DFT results

amorphous InGaZnO4, In atom (with a share of the trapped electrons; neighbours O at 2.19, 2.45 and 2.45 Å; nearest metal Ga at 2.81 Å; 2.55 Å from the defect) at an O vacancy holding one H (charge -1; as H on metal; the missing O was bonded to 1 Ga and 2 Zn; nearest metals Ga at 1.8 Å, Zn at 2.1 Å, In at 2.5 Å, Zn at 3.0 Å and Zn at 3.4 Å) | LAK ΔSCF on r2SCAN geometries (remark: not checked against measurements; a learned potential made the glass; metals trap two of the electrons, and in HSE06 such forms are almost never as stable as charge +1; includes a lasting rearrangement of the glass; without the cell's charged background, about 0.2 eV higher per unit of positive charge) | In 3d chemical shift in binding energy, referenced to the average of all In sites in the defect-free film: 0.44 eV
the reaction N2O* → NO* + N* on Co(0001) | harmonic transition-state theory on RPBE//rev-vdW-DF2 (remark: the reactant is unbound in this method, so this means little) | log10 of the forward rate coefficient in s⁻¹ at 200 °C: 8.7 | log10 of the forward rate coefficient in s⁻¹ at 300 °C: 9.4 | log10 of the forward rate coefficient in s⁻¹ at 400 °C: 9.9
halfway point of the 1/2[1-11](110) slip path in a random bcc W₀.₇₅V₀.₂₅ alloy, without segregation | r²SCAN (remark: not checked against measurements) | GSFE: 1843 mJ/m²
AlH(CH₃)₂ + HCOOH → Al(HCOO)(CH₃)₂ + H₂ TS (protolysis, gas phase), singlet path | ωB97X-D3(BJ) | r_H–H (bond being formed): 1.05 angstrom | MBO(H–H) for the bond being formed: 0.41
the gas-phase dissociative electron attachment e⁻ + AlMe2(OEt) → AlMe(OEt)⁻ + CH3 | ωB97M-V//ωB97X-D3(BJ) (remark: not checked against measurements) | thermodynamic threshold (T = 0 K): 2.45 eV
amorphous SiO₂ slab with a coverage of 4.1 OH nm⁻², holding the O-Ru(PhEt)(Et-chd·H)* complex from addition of Ru(PhEt)(Et-chd) to O-H*, reaction Ru(PhEt)(Et-chd·H)* + H2 → RuH(PhEt)(Et-chd·H)* + H* (with that H on an atom that held the fragment), 1.45 nm² cell | optB88-vdW//r2SCAN+rVV10 (remark: not checked against measurements; a product has no bond to the surface, and might desorb; one patch of a glass that a learned potential made; other bonds change too; the precursor's own reaction is doubtful; the slab has a lower form) | final-state energy with products adsorbed, relative to reactants at infinite separation: -0.25 eV
cubic diamond (C), Mn interstitial, in the lowest form on its migration path | r²SCAN (remark: this method missed its lab check) | relaxation volume of the defect with charge +1, electron chemical potential at the VBM: 15.6 Å3 | relaxation volume for q = +1, EF at the CBM: 16.5 Å3
amorphous In-Ga-Zn oxide (In:Ga:Zn = 2:1:2), In atom (with a share of the trapped electrons; neighbours O at 2.16, 2.26, 2.28, 2.34 and 2.65 Å; nearest metal Ga at 2.59 Å; 4.85 Å from the defect) at interstitial H (charge -1; as a hydroxyl; nearest metals Zn at 2.3 Å, Ga at 2.5 Å, Ga at 2.5 Å, Zn at 2.6 Å and Zn at 2.8 Å) | r²SCAN (remark: a learned potential made the glass; metals trap two of the electrons, and in HSE06 such forms are almost never as stable as charge +1) | number of s electrons gained within the atom's sphere on introducing the defect: 0.12
the gas-phase reaction [Ca(NMe2)2]2 → 2 Ca(NMe2)2 | PBE0-D3(BJ) (remark: not checked against measurements) | Δ_dissH(298 K): 265.6 kJ mol⁻¹ | reaction entropy at a temperature of 298 K and a pressure of 1 bar: 188 J/(mol K)
hafnon (HfSiO₄), Cl atom occupying an O lattice site | r2SCAN with HSE06 band edges (remark: this method missed its lab check on levels) | 0–0 transition energy for hole capture starting from charge state -1: 4.77 eV | Franck-Condon shift dFC for capture of a hole by a center of charge -1: 1.65 eV | mean energy of the phonons coupled to hole capture by a centre of charge -1: 82 meV | lower limit on the Huang–Rhys factor for hole capture by a center of charge -1: 20.0 | classical activation barrier to radiationless hole capture at a centre of charge -1: 1.48 eV | luminescence band width at room temperature for capture of a hole by the defect with charge -1: 0.90 eV
anatase TiO₂ (101) (bulk I41/amd, free-standing slab, 4 cation layers), 2×1 cell, with 2 NH3 taken up on each face per 39 Å² cell | r2SCAN+rVV10 (remark: not checked against measurements) | bond length averaged over cation layer 1 as counted from each of the two surfaces: 1.943 angstrom | bond length averaged over cation layer 2 as counted from each of the two surfaces: 1.944 angstrom
polar orthorhombic (Pca21) HfO2 with Gd on 6.25% of the cation sites and F on 3.12% of the anion sites, stress-free, one quasi-random Hf30Gd2O62F2 cell | HSE06 (remark: not checked against measurements) | a lattice parameter: 5.271 angstrom | b-axis length: 5.062 angstrom | lattice parameter c: 5.093 angstrom
one Ru atom on free-standing monolayer 1H-MoS2 with Nb in place of one Mo | RPBE on r2SCAN+rVV10 geometries (remark: not checked against measurements; assumes that the spin changes freely) | out-of-plane migration barrier through the layer from the landing site: 3.49 eV
N_2O≡Si dangling bond near the Si(001)/Si₂N₂O interface, 3.5 Å into the amorphous Si2N2O from interface 1, total charge 0, reaction: Si• + H2 → Si-H + H | RPBE + transition-state theory with a kT/h prefactor (remark: one path at one site in one model; not checked against measurements) | order of magnitude, log10(k/s⁻¹), of the forward rate with zero-point vibrational energy correction at 125 °C: 10.8 | order of magnitude, log10(k/s⁻¹), of the forward rate with zero-point vibrational energy correction at 400 °C: 11.9
AlH₃* → AlH₂* + H* on Al/Ir-terminated IrAl(110) | rev-vdW-DF2 (remark: this method missed its lab check; a bond is so stretched that an adsorbate may be little more than its pieces) | barrier height from the adsorbed reactant to the transition state: 0.12 eV
bare amorphous HfO₂ surface, reaction [C2H6N]* + MoO2Cl2 → Cl* + [C2H6N]MoO2Cl at a full inhibitor layer of (dimethylamino)trimethylsilane (bound by SiMe3(NMe2) → SiC3H9* + C2H6N*; 0.8 per nm²), 1.19 nm² cell | r2SCAN+rVV10 (remark: not checked against measurements; from a constrained structure, not a true saddle; one patch of a glass that a learned potential made) | ETS relative to the separated reactants: -0.44 eV | energy barrier with respect to the adsorbed state: 1.18 eV
α-Al₂O₃ [R-3c], N atom occupying an O lattice site adjacent to a N atom occupying an O lattice site, charge 0, atom: N with 1 N at 1.72 Å and 4 Al at 1.89 to 2.18 Å, part of the defect | HSE06 ΔSCF on r2SCAN geometries (remark: such values missed their lab check) | N 1s core-level binding energy shift relative to substitutional N on the O site in charge state -1: 3.03 eV
organosilicate glass (SiCOH) with CH3/Si = 1/3 (Si₃₀C₁₀O₅₅H₃₀ model), one CO2 molecule, at one cell's bottleneck, in a ring of 11 Si and 11 O atoms, centred 1.64 Å from the nearest atom of the undisturbed glass, closest contact O to H 2.38 Å, at the transition state | r2SCAN+rVV10 (remark: the glass is a bond-switching model) | net Bader charge on the molecule: -0.02 e | maximum intramolecular bond length d_max: 1.170 angstrom | max. glass-atom displacement: 1.59 angstrom | deformation energy of the glass: 0.47 eV
the gas-phase reaction [InI]2 → 2 InI | a collision-limit estimate on ωB97M(2)//PBE0-D3(BJ) (remark: not checked against measurements) | log10 of an upper bound on the high-pressure rate constant in s⁻¹ at 200 °C: 7.6 | log10 of an upper bound on the high-pressure rate constant in s⁻¹ at 300 °C: 9.2 | log10 of an upper bound on the high-pressure rate constant in s⁻¹ at 400 °C: 10.3
NiAs-type IrSn [P63/mmc] | PBEsol (remark: not checked against measurements) | ballistic conductance per unit area across the (0001) plane: 0.623 ×10¹⁵ S/m² | ballistic conductance per unit area across the (10-10) plane: 0.741 ×10¹⁵ S/m² | ballistic conductance per unit area across the (11-20) plane: 0.728 ×10¹⁵ S/m² | ballistic conductance per unit area across the (10-11) plane: 0.698 ×10¹⁵ S/m² | orientation-averaged ballistic conductance per unit area: 0.686 ×10¹⁵ S/m²
single ruthenium adatom on Cu(100) whose surface layer is a quarter Ni | transition-state theory on r2SCAN+rVV10 (remark: not checked against measurements; the added element's arrangement is assumed) | surface-diffusion hop rate per path, lowest-barrier direction, 25 °C: 5.8e-08 s⁻¹ | surface-diffusion hop rate per path, lowest-barrier direction, 100 °C: 0.00057 s⁻¹ | surface-diffusion hop rate per path, lowest-barrier direction, 250 °C: 20 s⁻¹ | surface-diffusion hop rate per path, lowest-barrier direction, 400 °C: 6800 s⁻¹
isolated system of one neutral magnesium atom and one neutral manganese atom, lowest electronic state found | scalar-relativistic r2SCAN | ΔE from the lowest to the next-lowest electronic configuration found at R = 2.6 Å: 0.04 eV | ΔE from the lowest to the next-lowest electronic configuration found at R = 2.8 Å: 0.30 eV | ΔE from the lowest to the next-lowest electronic configuration found at R = 3 Å: 0.53 eV
conversion of the ring species cyclo[C(CHCH)CCHCHCHCH]* to cyclo[C(CCH)CCHCHCHCH]* with release of H* onto Ru(10-15) | RPBE//rev-vdW-DF2 | barrier height from the adsorbed reactant to the transition state: 0.25 eV
amorphous In-Zn oxide (In:Zn = 1:1), O atom (of a hydroxyl; neighbours Zn at 2.05 Å (which has 4 O), In at 2.11 Å (4 O); H at 0.977 Å; 0.98 Å from the defect) at an O vacancy holding two H (charge +2; as one H on metal and a hydroxyl; the missing O was bonded to 4 In; nearest metals In at 1.9 Å, In at 2.2 Å, In at 2.3 Å, In at 2.3 Å and Zn at 3.5 Å) | r2SCAN ΔSCF (remark: a learned potential made the glass; without the cell's charged background, about 0.2 eV higher per unit of positive charge) | O 1s chemical shift in binding energy, referenced to the average of all O sites in the defect-free film: 1.88 eV